{"formula": "Co2O3", "sg": "Pbca", "xc": "r²SCAN+U", "mean Bader atomic volume of cobalt [Å³]": 7.2, "mean Bader atomic volume of oxygen [Å³]": 9.1}
{"formula": "Sr2FeTaO6", "sg": "No. 225", "xc": "r²SCAN+U", "mean Bader atomic volume of strontium [Å³]": 16.1, "mean Bader atomic volume of iron [Å³]": 7.2, "mean Bader atomic volume of tantalum [Å³]": 8.7, "mean Bader atomic volume of oxygen [Å³]": 13.0}
{"formula": "RbMgAcCl6", "sg": "No. 163", "xc": "r²SCAN+rVV10", "mean Bader atomic volume of rubidium [Å³]": 28.9, "mean Bader atomic volume of magnesium [Å³]": 5.6, "mean Bader atomic volume of actinium [Å³]": 25.1, "mean Bader atomic volume of chlorine [Å³]": 36.8}
{"formula": "Ir3Te2Se6", "sg": "R-3", "xc": "DFT-r2SCAN", "mean Bader atomic volume of iridium [Å³]": 18.3, "mean Bader atomic volume of tellurium [Å³]": 22.5, "mean Bader atomic volume of selenium [Å³]": 23.0}
{"formula": "Nb3Fe8Zn", "sg": "No. 160", "xc": "DFT-r2SCAN", "mean Bader atomic volume of niobium [Å³]": 14.8, "mean Bader atomic volume of iron [Å³]": 12.7, "mean Bader atomic volume of zinc [Å³]": 13.4}
{"formula": "Zr4Ni3Rh", "sg": "No. 25", "xc": "DFT-r2SCAN", "mean Bader atomic volume of zirconium [Å³]": 14.5, "mean Bader atomic volume of nickel [Å³]": 18.6, "mean Bader atomic volume of rhodium [Å³]": 22.3}
{"formula": "Er2Co7B3", "sg": "P6/mmm", "xc": "DFT-r2SCAN", "mean Bader atomic volume of erbium [Å³]": 13.9, "mean Bader atomic volume of cobalt [Å³]": 11.9, "mean Bader atomic volume of boron [Å³]": 8.2}
{"formula": "Y2GeSe", "sg": "No. 166", "xc": "r²SCAN+rVV10", "mean Bader atomic volume of yttrium [Å³]": 16.1, "mean Bader atomic volume of germanium [Å³]": 34.1, "mean Bader atomic volume of selenium [Å³]": 33.0}
{"formula": "CaPd2Au3", "sg": "No. 191", "xc": "DFT-r2SCAN", "mean Bader atomic volume of calcium [Å³]": 14.6, "mean Bader atomic volume of palladium [Å³]": 18.9, "mean Bader atomic volume of gold [Å³]": 21.6}
{"formula": "KZnB3O6", "sg": "P-1", "xc": "DFT-r2SCAN", "mean Bader atomic volume of potassium [Å³]": 19.4, "mean Bader atomic volume of zinc [Å³]": 11.5, "mean Bader atomic volume of boron [Å³]": 1.5, "mean Bader atomic volume of oxygen [Å³]": 16.5}
{"formula": "tin thiohypodiphosphate (Sn2P2S6)", "sg": "No. 7", "xc": "DFT-r2SCAN", "mean Bader atomic volume of tin [Å³]": 24.8, "mean Bader atomic volume of phosphorus [Å³]": 10.9, "mean Bader atomic volume of sulfur [Å³]": 29.2}
{"formula": "Ca2PdInO6", "sg": "No. 14", "xc": "DFT-r2SCAN", "mean Bader atomic volume of calcium [Å³]": 11.4, "mean Bader atomic volume of palladium [Å³]": 10.4, "mean Bader atomic volume of indium [Å³]": 11.2, "mean Bader atomic volume of oxygen [Å³]": 12.9}
{"formula": "ScAg3Au12", "sg": "No. 123", "xc": "DFT-r2SCAN", "mean Bader atomic volume of scandium [Å³]": 10.1, "mean Bader atomic volume of silver [Å³]": 15.3, "mean Bader atomic volume of gold [Å³]": 18.8}
{"formula": "CaTe2O5", "sg": "No. 14", "xc": "DFT-r2SCAN", "mean Bader atomic volume of calcium [Å³]": 12.1, "mean Bader atomic volume of tellurium [Å³]": 21.0, "mean Bader atomic volume of oxygen [Å³]": 16.5}
{"formula": "LaPdZn", "sg": "No. 62", "xc": "DFT-r2SCAN", "mean Bader atomic volume of lanthanum [Å³]": 22.4, "mean Bader atomic volume of palladium [Å³]": 24.4, "mean Bader atomic volume of zinc [Å³]": 17.8}
{"formula": "Ba2AuGa5", "sg": "No. 63", "xc": "DFT-r2SCAN", "mean Bader atomic volume of barium [Å³]": 27.1, "mean Bader atomic volume of gold [Å³]": 32.2, "mean Bader atomic volume of gallium [Å³]": 23.3}
{"formula": "CaLa2Sc", "sg": "No. 166", "xc": "DFT-r2SCAN", "mean Bader atomic volume of calcium [Å³]": 23.6, "mean Bader atomic volume of lanthanum [Å³]": 44.6, "mean Bader atomic volume of scandium [Å³]": 28.1}
{"formula": "BiCrHfO6", "sg": "No. 102", "xc": "r²SCAN+U", "mean Bader atomic volume of bismuth [Å³]": 12.6, "mean Bader atomic volume of chromium [Å³]": 7.9, "mean Bader atomic volume of hafnium [Å³]": 10.0, "mean Bader atomic volume of oxygen [Å³]": 13.1}
{"formula": "RbSb2F7", "sg": "No. 14", "xc": "r²SCAN+rVV10", "mean Bader atomic volume of rubidium [Å³]": 24.8, "mean Bader atomic volume of antimony [Å³]": 19.4, "mean Bader atomic volume of fluorine [Å³]": 15.0}
{"formula": "Zr3Zn2Al3", "sg": "Cmcm", "xc": "DFT-r2SCAN", "mean Bader atomic volume of zirconium [Å³]": 16.9, "mean Bader atomic volume of zinc [Å³]": 22.6, "mean Bader atomic volume of aluminum [Å³]": 16.3}
{"formula": "Hf2TcIr", "sg": "Fm-3m", "xc": "DFT-r2SCAN", "mean Bader atomic volume of hafnium [Å³]": 12.5, "mean Bader atomic volume of technetium [Å³]": 19.7, "mean Bader atomic volume of iridium [Å³]": 23.8}
{"formula": "Li3Sr2C6O6N6F", "sg": "No. 176", "xc": "DFT-r2SCAN", "mean Bader atomic volume of lithium [Å³]": 3.3, "mean Bader atomic volume of strontium [Å³]": 16.3, "mean Bader atomic volume of carbon [Å³]": 3.9, "mean Bader atomic volume of oxygen [Å³]": 14.9, "mean Bader atomic volume of nitrogen [Å³]": 13.0, "mean Bader atomic volume of fluorine [Å³]": 13.7}
{"formula": "La4IrSn", "sg": "No. 11", "xc": "DFT-r2SCAN", "mean Bader atomic volume of lanthanum [Å³]": 28.7, "mean Bader atomic volume of iridium [Å³]": 34.7, "mean Bader atomic volume of tin [Å³]": 46.4}
{"formula": "WO(P2O7)", "sg": "No. 14", "xc": "DFT-r2SCAN", "mean Bader atomic volume of tungsten [Å³]": 9.0, "mean Bader atomic volume of phosphorus [Å³]": 2.9, "mean Bader atomic volume of oxygen [Å³]": 16.3}
{"formula": "Cs2PdIrO6", "sg": "No. 164", "xc": "DFT-r2SCAN", "mean Bader atomic volume of cesium [Å³]": 35.2, "mean Bader atomic volume of palladium [Å³]": 11.7, "mean Bader atomic volume of iridium [Å³]": 11.0, "mean Bader atomic volume of oxygen [Å³]": 15.4}
{"formula": "Ru2Pt3", "sg": "No. 166", "xc": "DFT-r2SCAN", "mean Bader atomic volume of ruthenium [Å³]": 13.4, "mean Bader atomic volume of platinum [Å³]": 15.4}
{"formula": "Sr3Zn2Al4", "sg": "No. 187", "xc": "DFT-r2SCAN", "mean Bader atomic volume of strontium [Å³]": 20.6, "mean Bader atomic volume of zinc [Å³]": 28.1, "mean Bader atomic volume of aluminum [Å³]": 29.8}
{"formula": "C4H5CuN2S3", "sg": "No. 14", "xc": "r²SCAN+rVV10", "mean Bader atomic volume of copper [Å³]": 13.4, "mean Bader atomic volume of carbon [Å³]": 8.8, "mean Bader atomic volume of nitrogen [Å³]": 16.1, "mean Bader atomic volume of hydrogen [Å³]": 5.4, "mean Bader atomic volume of sulfur [Å³]": 24.9}
{"formula": "Y2Pt", "sg": "Cmc21", "xc": "DFT-r2SCAN", "mean Bader atomic volume of yttrium [Å³]": 20.3, "mean Bader atomic volume of platinum [Å³]": 38.2}
{"formula": "Ba2SrTi2O7", "sg": "No. 139", "xc": "DFT-r2SCAN", "mean Bader atomic volume of barium [Å³]": 22.8, "mean Bader atomic volume of strontium [Å³]": 15.7, "mean Bader atomic volume of titanium [Å³]": 6.8, "mean Bader atomic volume of oxygen [Å³]": 13.1}
{"formula": "Fr2NiF5", "sg": "No. 123", "xc": "r²SCAN+U", "mean Bader atomic volume of francium [Å³]": 38.4, "mean Bader atomic volume of nickel [Å³]": 7.2, "mean Bader atomic volume of fluorine [Å³]": 14.7}
{"formula": "Ce6OsBr10", "sg": "No. 2", "xc": "r²SCAN+U", "mean Bader atomic volume of cerium [Å³]": 23.2, "mean Bader atomic volume of osmium [Å³]": 36.6, "mean Bader atomic volume of bromine [Å³]": 41.9}